We ran r2SCAN+U on Mn2K4O7 (C2/m, monoclinic) and found that its electron density of states mass is 6.3 m_e, its effective density of conduction states at 300 K is 3.9e+20 per cm³, its distance to the next conduction band of its spin is 0.73 eV, its hole mass is 8.9 m_e, its hole density of states mass is 8.6 m_e and its effective density of valence states at 300 K is 6.4e+20 per cm³. When RbGeVI6 (P312, trigonal) is calculated with r2SCAN+U+rVV10, the electron density of states mass is 8.1 m_e, the effective density of conduction states at 300 K is 5.8e+20 per cm³, the distance to the next conduction band of its spin is 1.21 eV, the distance to the conduction bottom of the other spin is 1.58 eV, the hole mass is 2.2 m_e and the hole density of states mass is 2.1 m_e. When CrSrLi3N3 (R-3, rhombohedral) is calculated with r²SCAN, the electron density of states mass is 6.1 m_e, the effective density of conduction states at 300 K is 3.8e+20 per cm³, the distance to the next conduction band of its spin is 0.05 eV, the hole mass is 2.9 m_e, the hole density of states mass is 3.5 m_e and the effective density of valence states at 300 K is 1.6e+20 per cm³. When Cd2La2AsPO2 (P4mm, tetragonal) is calculated with r²SCAN, the electron density of states mass is 0.54 m_e, the effective density of conduction states at 300 K is 9.9e+18 per cm³, the distance to the next conduction band is 0.05 eV, the hole mass is 0.47 m_e, the hole density of states mass is 1.5 m_e and the effective density of valence states at 300 K is 4.6e+19 per cm³. We ran r2SCAN+rVV10 on Cd6Ba11Sb12 (C2/m, monoclinic) and found that its electron density of states mass is 0.44 m_e, its effective density of conduction states at 300 K is 7.3e+18 per cm³, its distance to the next conduction band is 0.05 eV, its hole mass is 0.33 m_e, its hole density of states mass is 0.45 m_e and its effective density of valence states at 300 K is 7.6e+18 per cm³. When PbCoS2O8 (C2/m, monoclinic) is calculated with r2SCAN+U, the electron density of states mass is 18 m_e, the effective density of conduction states at 300 K is 2e+21 per cm³, the distance to the next conduction band of its spin is 0.74 eV, the hole mass is 5.7 m_e, the hole density of states mass is 6.0 m_e and the effective density of valence states at 300 K is 3.6e+20 per cm³. We ran r2SCAN+U on CrZnO3 (C2/c, monoclinic) and found that its electron density of states mass is 5.6 m_e, its effective density of conduction states at 300 K is 3.3e+20 per cm³, its distance to the next conduction band of its spin is 0.04 eV, its distance to the conduction bottom of the other spin is 1.83 eV, its hole mass is 2.8 m_e and its hole density of states mass is 2.6 m_e. When vanadium(III) sulfide (P2_1/m, monoclinic) is calculated with r²SCAN, the electron density of states mass is 4.9 m_e, the effective density of conduction states at 300 K is 2.7e+20 per cm³, the distance to the next conduction band of its spin is 0.00 eV, the hole mass is 1.8 m_e, the hole density of states mass is 1.5 m_e and the effective density of valence states at 300 K is 4.6e+19 per cm³.